Simulation summary

With HSE06, we obtain for Sr3SiO5 (tristrontium silicate) (space group #130) an electronic permittivity of 3.10, a refractive index of 1.76, a birefringence of 0.007, a reflectance below the gap of 0.076 and an electronic polarisability of 12.8 Å³ per formula unit. In experiments on Sr3SiO5 (P4/ncc), the refractive index is 1.795 (at 589 nm, greatest principal value). Calculations on CsCu2Cl3 (space group #63) with HSE06 yield an electronic permittivity of 3.12, a refractive index of 1.77, a birefringence of 0.090, a reflectance below the gap of 0.077 and an electronic polarisability of 14.6 Å³ per formula unit. With HSE06, we obtain for CdC5ONH5Cl2 (space group #15) an electronic permittivity of 2.91, a refractive index of 1.71, a birefringence of 0.221, a reflectance below the gap of 0.068 and an electronic polarisability of 17.4 Å³ per formula unit. With HSE06, we obtain for Pb3ZrTi2O9 (space group Pmm2) an electronic permittivity of 5.44, a refractive index of 2.33, a birefringence of 0.047, a reflectance below the gap of 0.160 and an electronic polarisability of 29.1 Å³ per formula unit. Calculations on K2HgSnSe4 (space group #121) with r2SCAN and r2SCAN+rVV10 yield an electronic permittivity of 5.95, an ionic permittivity of 4.57, a refractive index of 2.44, a birefringence of 0.480, a reflectance below the gap of 0.175 and an electronic polarisability of 33.3 Å³ per formula unit. With HSE06, we obtain for Sr3Mn2O8 (space group #166) an electronic permittivity of 3.72, a refractive index of 1.93, a birefringence of 0.002, a reflectance below the gap of 0.101 and an electronic polarisability of 20.2 Å³ per formula unit. With HSE06, we obtain for ZnFeSi2O6 (space group #15) an electronic permittivity of 2.96, a refractive index of 1.72, a birefringence of 0.052, a reflectance below the gap of 0.070 and an electronic polarisability of 10.7 Å³ per formula unit. Calculations on RbAu(IO3)4 (space group #5) with r2SCAN yield an electronic permittivity of 3.93, an ionic permittivity of 4.48, a refractive index of 1.98, a birefringence of 0.304, a reflectance below the gap of 0.109 and an electronic polarisability of 35.5 Å³ per formula unit. With HSE06, we obtain for BaSn(AsO4)2 (space group #147) an electronic permittivity of 3.03, a refractive index of 1.74, a birefringence of 0.004, a reflectance below the gap of 0.073 and an electronic polarisability of 17.0 Å³ per formula unit. With r2SCAN and r2SCAN+rVV10, we obtain for Sr6Se5 (space group #12) an electronic permittivity of 6.71, an ionic permittivity of 5.85, a refractive index of 2.59, a birefringence of 0.016, a reflectance below the gap of 0.196 and an electronic polarisability of 56.7 Å³ per formula unit. With r2SCAN+U and HSE06, we obtain for NiSn2F6 (space group C2/c) an electronic permittivity of 2.96, an ionic permittivity of 8.61, a refractive index of 1.72, a birefringence of 0.051, a reflectance below the gap of 0.070 and an electronic polarisability of 13.6 Å³ per formula unit. With r2SCAN and r2SCAN+rVV10, we obtain for NbSeBr3 (space group #13) an electronic permittivity of 5.42, an ionic permittivity of 1.88, a refractive index of 2.33, a birefringence of 0.473, a reflectance below the gap of 0.159 and an electronic polarisability of 20.1 Å³ per formula unit.